Computed values

Compound; Symmetry; System; Method; Remark; Result
Al1 As3 In5 N3; P3m1, No. 156; under +1.5% shear between [0001] and [11-20]; DFT (r2SCAN); -; "mean distance to the closest neighbouring atom 2.248 Å; minimum first-shell distance around N 1.881 Å; maximum distance from N to its first-shell neighbors 2.301 Å"
Br3 Rb2 Tl1; Immm, No. 71; lattice fixed to that of K2TlBr3; hybrid DFT (HSE06); -; calculated E_g 4.43 eV
B5NPSb3; Cm; -; SevenNet-l3i5 (machine-learned potential); -; frequency of the lowest Γ-point optical mode (negative values denote imaginary frequencies) -509.8 cm^-1
Ruddlesden-Popper Sr2TiO4; I4/mmm; +1.5% shear strain between [110] and [001]; SCAN; doubtful; hole effective mass (harmonic mean over directions) 1.500 m_e
Cu3 Mg1; Pm-3m, No. 221; lattice fixed to that of Cu3Ag; SevenNet-0 (machine-learned potential); -; bulk modulus B 93 GPa
Te6 Ti1 W1 Zr1; P-31m, No. 162; -; r2SCAN+rVV10; -; "theoretical density 7.205 g cm⁻³; mean distance to the closest neighbouring atom 2.785 Å; length of lattice vector a 6.533 Å; unit-cell parameter c 13.58 Å"
Li7 Mn5 O12; P2/m, No. 10; under biaxial strain of -3% in the (100) plane; OFR2; -; "average DOS within approximately ±0.4 eV of the Fermi level 0.222 states/eV per atom; spin polarization P close to the Fermi level -99.73 %; highest spin moment of any atom 2.301 μB"
Cu1 Ni4 Pt4; I4/mmm, No. 139; under biaxial strain of -3% in the (110) plane; DFT (PBEsol); -; volume per atom 12.5 Å³/atom
In2 Mg2 O5; P63/mmc, No. 194; -; RS-DDH; -; calculated E_g 3.61 eV
NaFeF6; R-3; -; hybrid DFT (HSE06); -; "hole effective mass (harmonic mean over directions) 4.225 m_e; highest spin moment of any atom 2.758 μB"
lithium gallium sulfide; I-42d, No. 122; -; DFT (PBEsol); doubtful; "mean distance to the closest neighbouring atom 2.312 Å; length of lattice vector a 5.554 Å"
As1 P3 Rh4 Ti4; P-43m, No. 215; -; hybrid DFT (HSE06); -; "length of lattice vector a 5.727 Å; theoretical density 6.816 g cm⁻³; mean distance to the closest neighbouring atom 2.469 Å"
C1 Ge6 Pb5; Pm, No. 6; -; rSCAN; doubtful: it includes the strain energy of another functional's geometry; formation enthalpy 0.39 eV/atom
CH4N2O; Pnma, No. 62; -; evGW0@r2SCAN; -; calculated E_g 8.22 eV
Cd2 Hg1 S3; I4/mmm, No. 139; -; DFT (PBEsol); -; average DOS within approximately ±0.2 eV of the Fermi level 0.278 states/eV per atom
Al10 Cu2 Mo1 W3; P4/mmm, No. 123; under biaxial strain of +1% in the (001) plane; EAM (force field); -; volume per atom 16.2 Å³/atom
Cu1 Mn2 Ni1 Se4; P-42m, No. 111; -; WC; -; net magnetic moment μ 0.87 Bohr magnetons per atom
As2SO2; P1; P1 order with 44% unlike pairs; HSE06+D3; -; relative energy E_rel (reference: C2 ordering) -28.79 meV per atom
Li2HgSnS2Te2; C2; -; hybrid DFT (HSE06); -; "minimum first-shell distance around Li 2.425 Å; maximum distance from Li to its first-shell neighbors 2.780 Å"
Bi1 Mo1 Sb1; C2/m, No. 12; -; rev-vdW-DF2; doubtful: it relaxed to a cell whose proportions differ from the given one's by over 8%; formation enthalpy 0.08 eV/atom
Ca5 Mn1 Se6; C2/m, No. 12; -; MACE-MPA-0 (machine-learned potential); without LO-TO splitting; highest phonon wavenumber at q = 0 (without LO–TO splitting) 241 cm^-1
Fe5 Ga1; C2/m, No. 12; ferromagnetic; HSEsol; -; "average DOS within approximately ±0.2 eV of the Fermi level 0.355 states/eV per atom; spin polarization P close to the Fermi level -39.85 %; highest spin moment of any atom 2.993 μB"
Co2 Ir1 Si5 Ti1; P3m1, No. 156; +1% (0001) biaxial strain, out-of-plane dimension fixed; DFT (LDA); -; average DOS within approximately ±0.2 eV of the Fermi level 0.554 states/eV per atom
Al1 Mn4 Ni3; Immm, No. 71; -; MACE-MPA-0 (machine-learned potential); doubtful: it relaxed to a cell whose proportions differ from the given one's by over 8%; formation enthalpy -0.17 eV/atom
Mn2 Ni3 Pt2 Ru3; P4/mmm, No. 123; -; PET-OMat-S (machine-learned potential); -; bulk modulus B 215 GPa
Hf1 Nb1 S1 Te3; P3m1, No. 156; -; rVV10; -; calculated E_g 0.00 eV
potassium niobium oxide; Pm-3m, No. 221; uniaxially strained by +3% along [001]; AK13; -; calculated minimum direct band gap 2.479 eV
Ag1 Cl5 Na4; Immm, No. 71; -; r2SCANh; -; calculated minimum direct band gap 4.490 eV
C22H12S4; P-1, No. 2; -; rVV10; doubtful: the cell isn't fully relaxed; CBM effective mass 2.67 m_e
ilmenite-type zinc metastannate; -; uniaxially strained by +1% along [0001]; rigid-ion Morse (force field); -; volume per atom 11.3 Å³/atom
MgTa2O6; P42/mnm; -4.5% biaxial strain in the (001) plane; TPSS; doubtful; CBM effective mass 1.17 m_e
Hg3 Mg3 Se5 Te1; P3m1, No. 156; -; DFT (r2SCAN); -; "arithmetic mean of the Voigt and Reuss shear moduli 14.66 GPa; E_VRH 39.85 GPa; elastic stiffness constant C11 72.36 GPa; elastic stiffness constant C12 38.55 GPa; elastic stiffness constant C13 32.32 GPa; elastic stiffness constant C33 74.84 GPa"